First-principles data

At the PBEsol level, the Cu_Mn defect in Ni4Co2FeMn (P-4m2, No. 115) (1 out of 4) shows a ΔE_sub of 0.5 eV.
According to HSE06, the Ag_Cu defect in CuPdYLa (F-43m, No. 216) (1 out of 8) has a ΔE_sub of -0.1 eV.
According to r2SCAN, the Pb_Sb defect in Pd5TiSb (P4/mmm, No. 123) (1 out of 4) has a ΔE_sub of 0.4 eV.
At the LDA level, the Rh_Sn defect in stannite CZTS (1 out of 5) (remark: doubtful: it includes the strain energy of another functional's geometry) shows a ΔE_sub of 1.4 eV.
At the PET-OMat-S (machine-learned potential) level, the S_C defect in RhTi2C (R-3m, No. 166) (1 out of 7) shows a ΔE_sub of 0.1 eV.
According to PBEsol, Ti substituting for Sn in rock-salt SnSe (Fm-3m) (1 in 16) (remark: doubtful) has a ΔE_sub of -0.3 eV.
According to r2SCAN, the C_N defect in Ga6NP2As3 (Pm, No. 6) (1 out of 4) has a ΔE_sub of 1.5 eV.
According to SevenNet-0+D3(BJ) (machine-learned potential), S substituting for O (4-fold site) in KAgCO3 (Ibca) (1 in 12) has a ΔE_sub of 2.1 eV.
At the PBEsol level, Cd substituting for Al in NiAs-type AlAs (P63/mmc) (1 in 24) shows a ΔE_sub of 1.1 eV.
At the optB88-vdW level, the Cl_F defect (2-fold site) in Tl2AgNaF6 (R3, No. 146) (1 out of 18) (remark: doubtful: it includes the strain energy of another functional's geometry) shows a ΔE_sub of 1.4 eV.
According to MS-B86bl, Sb substituting for Se (site 2 of 4) in PbCd5Se6 (R3) (1 in 24) (remark: doubtful: it includes the strain energy of another functional's geometry) has a ΔE_sub of 1.8 eV.
According to r²SCAN+rVV10, the Sn_In defect (site 1 of 4) in ordered InSe0.5S0.5 (P63mc, No. 186) (1 out of 24) has a ΔE_sub of 1.5 eV.
According to r2SCAN, the S_O defect (site 7 of 7) in Zr2La2GeO9 (C2/m, No. 12) (1 out of 18) has a ΔE_sub of 3.1 eV.
According to BEEF-vdW, the Sn_In defect in In2Cu3Pd3 (Pmmm, No. 47) (1 out of 8) has a ΔE_sub of 0.1 eV.
At the PBEsol level, In substituting for Ge (site 1 of 3) in La2Cu3GaGe4 (P-4m2) (1 in 16) shows a ΔE_sub of 0.5 eV.
At the r2SCAN level, the Gd_Ti defect in L12 Pt3Ti (1 out of 8) shows a ΔE_sub of -0.4 eV.
At the SCAN level, the Pt_Ti defect (site 1 of 2) in Ti2Si2MoC5 (P3m1, No. 156) (1 out of 8) (remark: doubtful: it includes the strain energy of another functional's geometry) shows a ΔE_sub of 2.2 eV.
At the MACE-MPA-0 (machine-learned potential) level, the Ge_Al defect in Al4CuPd2 (P4/mmm, No. 123) (1 out of 16) shows a ΔE_sub of 0.8 eV.
At the BEEF-vdW level, the Au_Hg defect in HgCuAgSiSe4 (I-4, No. 82) (1 out of 4) (remark: doubtful: it includes the strain energy of another functional's geometry) shows a ΔE_sub of 0.5 eV.
At the SevenNet-0 (machine-learned potential) level, Mo substituting for Ni in NiSi2 (Fm-3m) (1 in 16) shows a ΔE_sub of 0.5 eV.
At the r2SCAN level, the Mn_Ag defect in Fe2CuAgO4 (P-6m2, No. 187) (1 out of 4) shows a ΔE_sub of -1.1 eV.
According to HSE06, Au substituting for Mo in β-MoGe2 (I4/mmm) (1 in 16) has a ΔE_sub of 3.1 eV.
According to OFR2, the K_Na defect in AgNaF6 (R-3, No. 148) (1 out of 4) has a ΔE_sub of -0.3 eV.
According to LDA, the Au_Pd defect in InPd3Mg3 (R-3m, No. 166) (1 out of 12) (remark: doubtful: it includes the strain energy of another functional's geometry) has a ΔE_sub of 0.6 eV.